Computed values

Na8TiP4 (Fd-3m) / HSE / calculated Eg (direct) 2.15 eV / calculated energy gap including spin-orbit interaction 2.07 eV
Cs4GaBr7 (C2) / r²SCAN+rVV10 / mean energy of the filled bromine 4p states measured from the valence band edge -1.37 eV
Ag3CuF6 (R-3) / r²SCAN shifted to the HSE06 gap / static index of refraction (electronic only) 2.39 / clamped-ion dielectric permittivity ε(∞) 5.70 / refractive index at 589 nm 1.51 / birefringence in the long-wavelength limit 0.074 / birefringence at 589 nm 0.382 / lowest photon energy with direct absorption coefficient α_dir ≥ 1 μm⁻¹ 1.69 eV
Ba2SrReO6 (R-3) / r²SCAN / ab-plane effective electron mass 4.0 mₑ / electron m* (∥ c) 1.4 mₑ
AgScPaS4 (Imma) / r²SCAN shifted to the HSE06 gap / static index of refraction (electronic only) 2.49 / clamped-ion dielectric permittivity ε(∞) 6.18 / refractive index at 589 nm 2.49 / birefringence in the long-wavelength limit 0.085 / birefringence at 589 nm 0.282 / lowest photon energy with direct absorption coefficient α_dir ≥ 1 μm⁻¹ 1.61 eV
CsCdRuBr6 (C2) / HSE / max. abs. magnetic moment per Ru atom (within atomic spheres) 0.81 μ_B
MnPtSb (F-43m) / r²SCAN / shear modulus of elasticity 35.3 GPa / Young's modulus E 96.3 GPa / Poisson's ratio ν 0.36 / theoretical density 10.3 g/cc / bulk modulus under hydrostatic loading 118 GPa / universal anisotropy factor AU 0.38; vs experiment: density = 10.38 g/cm³ (C1b, slowly cooled from 850 C, ordered)
CaPdAs2 (Cmcm) / r²SCAN / resistivity × MFP, worst axis 38.9 ×10⁻¹⁶ Ω m²
Sc2NiIr3Si4 (P-4m2) / r²SCAN / Ir–Si nearest-neighbor distance 2.33 Å / Ni–Si nearest-neighbor distance 2.36 Å / Sc–Si nearest-neighbor distance 2.97 Å
K2NpSnCl8 (P2/m) / r²SCAN+U / K 3p orbital occupancy per atom 6.0 / mean energy of the filled potassium 3p states measured from the valence band edge -12.37 eV / Np 6d orbital occupancy per atom 2.1 / Np 5f orbital occupancy per atom 3.8 / mean energy of the filled neptunium 5f states measured from the valence band edge -2.05 eV / Sn 5s orbital occupancy per atom 1.9
Ba2Zn(PO4)2 (C2/m) / r²SCAN shifted to the HSE06 gap / principal refractive index at 589 nm (axis inclined 3° to c) 1.63 / refractive index for 589 nm light polarised parallel to the b-axis 1.64 / n (λ = 589 nm, E nearly ⊥ bc) 1.65
C9H12BrNO3S (P-1) / r²SCAN+rVV10 shifted to the HSE06 gap / static index of refraction (electronic only) 1.69 / clamped-ion dielectric permittivity ε(∞) 2.84 / refractive index at 589 nm 1.70 / birefringence in the long-wavelength limit 0.059 / birefringence at 589 nm 0.065 / Abbe's number 53
HfAuZn2 (F-43m) / r²SCAN / avg. Bader charge (Hf) 1.63 e / avg. Bader charge (Au) -1.47 e / avg. Bader charge (Zn) -0.08 e
Tl3Ac2SbTe6 (C2/m) / r²SCAN+rVV10 / avg. Bader charge (Tl) 0.47 e / avg. Bader charge (Ac) 1.88 e / avg. Bader charge (Sb) 0.71 e / avg. Bader charge (Te) -0.98 e
Ag3Pd3Te8 (R-3m) / r²SCAN+rVV10 / real dielectric function ε1(633 nm) -2.7 / imaginary part of the dielectric function at 633 nm 13
CuAsO3 (Pmma) / HSE / calculated energy gap 1.1 eV
Eu2Cu(SO4)2(OH)4 (P21/c) / r²SCAN / elastic constant C11 129 GPa / elastic constant C12 34.4 GPa / elastic constant C13 39.7 GPa / elastic constant C22 92.4 GPa / elastic constant C23 50.1 GPa / elastic constant C33 130 GPa
BaFe(AsO4)2 (C2/m) / HSE / calculated energy gap 1.7 eV
Fe3NbV2(PO4)6 (R3) / r²SCAN+U / calculated Eg (direct) 0.82 eV
PbEuTe2 (P4/mmm) / r²SCAN+rVV10 / electron DOS mass mde 0.55 mₑ / CB effective density of states at 300 K 1e+19 cm⁻³ / energy distance to the next-lowest conduction band with the same spin orientation 0.03 eV / hole effective mass mp* 9.1 mₑ / mdh* 9.1 mₑ / effective valence band density of states (300 K) 6.9e+20 cm⁻³
Sn2P2O7 (P-1) / r²SCAN+rVV10 / B0 18 GPa
Mn2Zr3S8 (C2/m) / r²SCAN / b-axis hole effective mass 0.83 mₑ / effective mass of holes at 6° to the ab-plane normal 5.5 mₑ / mh at 6° to [100] 9.1 mₑ
Zr3Cu3Al2 (P-62m) / r²SCAN / Zr-4d N(EF) per eV per Zr atom 1.29 / Cu-3d N(EF) per eV per Cu atom 0.13 / Al-3p N(EF) per eV per Al atom 0.46
LaBiOSe2 (P4/nmm) / r²SCAN+rVV10 / avg. Bader charge (La) 2.06 e / avg. Bader charge (Bi) 1.13 e / avg. Bader charge (O) -1.34 e / avg. Bader charge (Se) -0.92 e